Q: What does DFT (PBE) give for the (010) surface of rhenium cobalt phosphide ReCoP (Pnma, No. 62) (5.7 Å thick layer)?
A: The γ_surf is 2.28 J/m2.

Q: What does DFT-LDA give for the (100) surface of rutile-type WO2 (4.9 Å thick layer)?
A: The γ_surf is 2.33 J/m2.

Task: estimate the DFT (PBEsol) result for the (111) surface of Al-Ti compound Al2Ti (Fm-3m, No. 225) (10.7 Å thick layer) (remark: doubtful: the cells may differ in a second way, such as a distortion that only some of them made, so their differences needn't come from the stated change).
Answer: γ_surf 0.67 J/m2

Task: estimate the SevenNet-0 (machine-learned potential) result for the (010) surface of HfSiO4 (Cmmm) (16.4 Å film).
Answer: γ_surf 1.18 J/m2

Task: estimate the SCC-DFTB (tight binding) result for the (10-10) surface of hcp Ag (P63/mmc) (12.3 Å film).
Answer: γ_surf 1.11 J/m2
Experiment gives Ag (Fm-3m) a mean surface energy of 1.1 J/m² (at the melting point).

Q: What does MACE-MPA-0 (machine-learned potential) give for the (11-20) surface of Ti2CO (R-3m, No. 166) (4.5 Å thick layer)?
A: The γ_surf is 2.82 J/m2.

Q: What does DFT (PBEsol) give for the (11-20) surface of Pb3Sn2SSe4 (R3m, No. 160) (8.5 Å thick layer)?
A: The γ_surf is 0.33 J/m2.

Q: What does DFT (PBEsol) give for the (10-10) surface of greenockite (CdS) (14.3 Å thick layer)?
A: The γ_surf is 0.39 J/m2.

Q: What does AM05 give for the (10-10) surface of InGa2P3 (P63mc) (3.4 Å film) (remark: doubtful: it includes the strain energy of another functional's geometry)?
A: The γ_surf is 0.51 J/m2.

Task: estimate the DFT (r2SCAN) result for the (100) surface of tantalum niobium nitride TaNbN (P4/nmm, No. 129) (7.9 Å thick layer) (remark: doubtful: it includes the strain energy of another functional's geometry).
Answer: γ_surf 2.53 J/m2

Q: What does DFT (PBE) give for the (010) surface of hafnium molybdenum silicide HfMoSi (Pnma, No. 62) (3.5 Å thick layer) (remark: doubtful: it includes the strain energy of another functional's geometry)?
A: The γ_surf is 2.40 J/m2.

Task: estimate the DFT (PBE) result for the (111) surface of barium silicide Ba2Si (Fm-3m, No. 225) (4.6 Å thick layer) (remark: doubtful: it includes the strain energy of another functional's geometry).
Answer: γ_surf 0.32 J/m2

Task: estimate the PET-OMat-S (machine-learned potential) result for the (001) surface of Ni2GeSi (P21/m) (11.5 Å film).
Answer: γ_surf 1.25 J/m2

Q: What does PET-OMAD-S (machine-learned potential) give for the (110) surface of C49 HfSi2 (10.7 Å thick layer)?
A: The γ_surf is 1.98 J/m2.

Task: estimate the DFT (PBEsol) result for the (11-20) surface of HfVN2 (P-6m2) (5.3 Å film).
Answer: γ_surf 1.53 J/m2

Task: estimate the DFT-LDA result for the (11-20) surface of MgPbSSe (R3m, No. 160) (6.1 Å thick layer) (remark: doubtful: it includes the strain energy of another functional's geometry).
Answer: γ_surf 0.78 J/m2

Task: estimate the vdW-DF-cx result for the (100) surface of ferroelectric orthorhombic HfO2 (10.4 Å thick layer) (remark: doubtful: it includes the strain energy of another functional's geometry).
Answer: γ_surf 1.83 J/m2

Q: What does DFT (PBEsol) give for the (11-20) surface of ordered Cd0.5Zn0.5Te (P3m1, No. 156) (8.8 Å thick layer)?
A: The γ_surf is 0.24 J/m2.

Q: What does DFT (PBEsol) give for the (0001) surface of hexagonal TaSi2 (6.6 Å thick layer)?
A: The γ_surf is 2.59 J/m2.

Q: What does DFT (PBEsol) give for the (100) surface of ThCr2Si2-type BaPd2As2 (6.7 Å thick layer)?
A: The γ_surf is 0.83 J/m2.

Task: estimate the DFT (r2SCAN) result for the (100) surface of ordered SrZr0.5Ti0.5O3 (I4/m, No. 87) (5.6 Å thick layer).
Answer: γ_surf 1.08 J/m2

Q: What does DFT (r2SCAN) give for the (010) surface of ordered Ta0.5Nb0.5Al3 (C2/m, No. 12) (3.9 Å thick layer) (remark: doubtful: it includes the strain energy of another functional's geometry)?
A: The γ_surf is 2.17 J/m2.

Task: estimate the DFT-LDA result for the (11-20) surface of scandium indium oxide ScInO3 (R-3, No. 148) (10.7 Å thick layer).
Answer: γ_surf 1.65 J/m2

Task: estimate the PET-MAD-S 1.6 (machine-learned potential) result for the (110) surface of CaHF (F-43m, No. 216) (11.5 Å thick layer).
Answer: γ_surf 0.68 J/m2

Q: What does DFT (PBE) give for the (11-20) surface of ordered MgSe0.25Te0.75 (P3m1, No. 156) (9.0 Å thick layer)?
A: The γ_surf is 0.28 J/m2.

Q: What does MACE-MPA-0 (machine-learned potential) give for the (110) surface of FeCo2Ni3 (P4mm) (5.2 Å film)?
A: The γ_surf is 2.45 J/m2.

Q: What does DFT-LDA give for the (001) surface of MoPt2-type VNi2 (3.7 Å thick layer)?
A: The γ_surf is 3.34 J/m2.

Q: What does PBE+D3(BJ) give for the (110) surface of cesium potassium tin chloride CsKSnCl6 (F-43m, No. 216) (11.1 Å thick layer) (remark: doubtful: it includes the strain energy of another functional's geometry)?
A: The γ_surf is 0.17 J/m2.

Task: estimate the PBE+D3 result for the (11-20) surface of lanthanum silver oxide LaAgO2 (R-3m, No. 166) (5.7 Å thick layer) (remark: doubtful: it includes the strain energy of another functional's geometry).
Answer: γ_surf 1.04 J/m2

Q: What does DFT (PBEsol) give for the (100) surface of In3As2Sb (I-4m2, No. 119) (6.6 Å thick layer)?
A: The γ_surf is 0.54 J/m2.

Task: estimate the MS2 result for the (110) surface of half-Heusler LiZnN (10.4 Å thick layer) (remark: doubtful: it includes the strain energy of another functional's geometry).
Answer: γ_surf 1.15 J/m2

Task: estimate the DFT (PBEsol) result for the (110) surface of Rh-Al compound RhAl3 (P4/mmm, No. 123) (8.0 Å thick layer).
Answer: γ_surf 1.66 J/m2